Calculated properties

PBEsol gives Ge₃Si₂ (Imm2) a lowest Γ-point phonon frequency excluding acoustic modes (imaginary reported as negative) of 64.76 cm-1.
PBEsol predicts that Be₃MgSeTe₃ (R3m) has a lowest Γ-point phonon frequency excluding acoustic modes (imaginary reported as negative) of 34.81 cm-1, a direction-averaged optical dielectric constant of 6.959, a zero-frequency electronic refractive index (directional average) of 2.638 and an optical birefringence (extraordinary minus ordinary) of 0.018.
PBEsol gives NaCaCdInBr₆ (R3) a lowest Γ-point phonon frequency excluding acoustic modes (imaginary reported as negative) of 39.46 cm-1, a direction-averaged optical dielectric constant of 3.978, a zero-frequency electronic refractive index (directional average) of 1.994 and an optical birefringence (extraordinary minus ordinary) of -0.046.
MACE-MPA-0 (machine-learned potential) gives Ta3TiVN5 (P3m1) a lowest Γ-point phonon frequency excluding acoustic modes (imaginary reported as negative) of 43.59 cm-1.
PBEsol predicts that the copper scandium zirconium oxide CuSc₂ZrO (P4/mmm) has a lowest Γ-point phonon frequency excluding acoustic modes (imaginary reported as negative) of 103.0 cm-1.
MACE-MPA-0 (machine-learned potential) gives CuZnHgBTe₄ (I4̄) a lowest Γ-point phonon frequency excluding acoustic modes (imaginary reported as negative) of 35.83 cm-1.
PET-OMAD-S (machine-learned potential) predicts that the cesium silver iridium chloride Cs₂AgIrCl₆ (P3̄m1) has a lowest Γ-point phonon frequency excluding acoustic modes (imaginary reported as negative) of 39.83 cm-1.
PET-MAD-S 1.6 (machine-learned potential) predicts that RuPdGa2 (P4/mmm) has a lowest Γ-point phonon frequency excluding acoustic modes (imaginary reported as negative) of 120.3 cm-1.
r2SCAN predicts that the Sc-Au compound ScAu₄ (I4/m) (+2.4% [110] uniaxial strain) has a lowest Γ-point phonon frequency excluding acoustic modes (imaginary reported as negative) of 68.96 cm-1.
r2SCAN predicts that the potassium aluminum silicide KAlSi (P6̄m2) has a lowest Γ-point phonon frequency excluding acoustic modes (imaginary reported as negative) of 103.7 cm-1.
SevenNet-0 (machine-learned potential) gives CdHgZn2S4 (Cm) (at 6 GPa) a lowest Γ-point phonon frequency excluding acoustic modes (imaginary reported as negative) of 28.40 cm-1.
PBEsol gives the Mg-Sc-Ag compound Mg₂Sc₂Ag₃ (R3̄m) a lowest Γ-point phonon frequency excluding acoustic modes (imaginary reported as negative) of 65.49 cm-1, a phonon-limited in-plane resistivity ρab at 300 K of 33.98 μΩ·cm, a phonon-limited resistivity along the c axis at 300 K of 20.76 μΩ·cm, an e-ph coupling constant of 0.267 and a conduction-electron mean free path at 300 K of 6.990 nm.